crystal; symmetry; functional; result
RhAl; P213; r2SCAN; "√⟨v_F²⟩ 2.97 10⁵ m/s; plasma frequency ω_p along a 1.36 eV; plasma frequency along the b axis 1.36 eV; plasma energy along the c direction 1.36 eV"
HfNi; Pnma; r2SCAN; "√⟨v_F²⟩ 3.37 10⁵ m/s; plasma frequency ω_p along a 3.22 eV; plasma frequency along the b axis 3.11 eV; plasma energy along the c direction 3.59 eV"
Co3RuAl4; Im-3m; r2SCAN; "√⟨v_F²⟩ 6.71 10⁵ m/s; plasma frequency ω_p along a 4.64 eV; plasma frequency along the b axis 4.64 eV; plasma energy along the c direction 4.64 eV"
Ni8Si; I4/mmm; r2SCAN; "√⟨v_F²⟩ 3.89 10⁵ m/s; plasma frequency ω_p along a 5.38 eV; plasma frequency along the b axis 5.38 eV; plasma energy along the c direction 5.65 eV"
PrRu2Si2; P4/nmm; r2SCAN; "√⟨v_F²⟩ 4.38 10⁵ m/s; plasma frequency ω_p along a 4.40 eV; plasma frequency along the b axis 4.40 eV; plasma energy along the c direction 3.12 eV"
LaRh2Al3; Cmcm; r2SCAN; "√⟨v_F²⟩ 4.69 10⁵ m/s; plasma frequency ω_p along a 3.59 eV; plasma frequency along the b axis 3.99 eV; plasma energy along the c direction 3.61 eV"
β1-Cu3Al; -; r2SCAN; "√⟨v_F²⟩ 12.46 10⁵ m/s; plasma frequency ω_p along a 9.25 eV; plasma frequency along the b axis 9.25 eV; plasma energy along the c direction 9.25 eV"
WMnIr2; P4/mmm; r2SCAN; "√⟨v_F²⟩ 5.37 10⁵ m/s; plasma frequency ω_p along a 5.66 eV; plasma frequency along the b axis 5.66 eV; plasma energy along the c direction 4.80 eV"
Mo3Si4; I4/mmm; r2SCAN; "√⟨v_F²⟩ 3.52 10⁵ m/s; plasma frequency ω_p along a 2.33 eV; plasma frequency along the b axis 2.33 eV; plasma energy along the c direction 2.37 eV"
AcNi5; P6/mmm; r2SCAN; "√⟨v_F²⟩ 3.42 10⁵ m/s; plasma frequency ω_p along a 3.71 eV; plasma frequency along the b axis 3.71 eV; plasma energy along the c direction 4.32 eV"
Ce2Ir3Al9; Cmcm; r2SCAN; "√⟨v_F²⟩ 2.08 10⁵ m/s; plasma frequency ω_p along a 2.12 eV; plasma frequency along the b axis 1.99 eV; plasma energy along the c direction 1.53 eV"
TiWAl2; I4/mmm; r2SCAN; "√⟨v_F²⟩ 5.12 10⁵ m/s; plasma frequency ω_p along a 3.97 eV; plasma frequency along the b axis 3.97 eV; plasma energy along the c direction 5.82 eV"
D019 WIr3; P63/mmc; r2SCAN; "√⟨v_F²⟩ 5.10 10⁵ m/s; plasma frequency ω_p along a 4.84 eV; plasma frequency along the b axis 4.84 eV; plasma energy along the c direction 5.26 eV"
WRh; Pmma; r2SCAN; "√⟨v_F²⟩ 6.05 10⁵ m/s; plasma frequency ω_p along a 6.45 eV; plasma frequency along the b axis 7.41 eV; plasma energy along the c direction 6.29 eV"
Ru2Si; Pnma; r2SCAN; "√⟨v_F²⟩ 3.01 10⁵ m/s; plasma frequency ω_p along a 2.94 eV; plasma frequency along the b axis 4.45 eV; plasma energy along the c direction 3.29 eV"
Lu3ScAl8; R3m; r2SCAN; "√⟨v_F²⟩ 4.64 10⁵ m/s; plasma frequency ω_p along a 4.13 eV; plasma frequency along the b axis 4.13 eV; plasma energy along the c direction 3.99 eV"
Ta2ReFeAl2; Cmcm; r2SCAN; "√⟨v_F²⟩ 3.12 10⁵ m/s; plasma frequency ω_p along a 2.56 eV; plasma frequency along the b axis 2.80 eV; plasma energy along the c direction 3.74 eV"
BaCo2Si2; P21/c; r2SCAN; √⟨v_F²⟩ 2.54 10⁵ m/s
VFe3Co4; R-3m; r2SCAN; "√⟨v_F²⟩ 3.83 10⁵ m/s; plasma frequency ω_p along a 3.39 eV; plasma frequency along the b axis 3.39 eV; plasma energy along the c direction 3.45 eV"
Fe5Al8; I-43m; r2SCAN; "√⟨v_F²⟩ 1.23 10⁵ m/s; plasma frequency ω_p along a 1.05 eV; plasma frequency along the b axis 1.05 eV; plasma energy along the c direction 1.05 eV"
CoRuAl2; Fm-3m; r2SCAN; "√⟨v_F²⟩ 6.90 10⁵ m/s; plasma frequency ω_p along a 5.21 eV; plasma frequency along the b axis 5.21 eV; plasma energy along the c direction 5.21 eV"
VRu3Ir2; P1; r2SCAN; "√⟨v_F²⟩ 3.86 10⁵ m/s; plasma frequency ω_p along a 4.49 eV; plasma frequency along the b axis 4.51 eV; plasma energy along the c direction 3.30 eV"
Co3Si; P63/mmc; r2SCAN; "√⟨v_F²⟩ 4.24 10⁵ m/s; plasma frequency ω_p along a 4.04 eV; plasma frequency along the b axis 4.04 eV; plasma energy along the c direction 5.92 eV"
CoAl4; Cmmm; r2SCAN; "√⟨v_F²⟩ 7.83 10⁵ m/s; plasma frequency ω_p along a 5.84 eV; plasma frequency along the b axis 3.62 eV; plasma energy along the c direction 4.31 eV"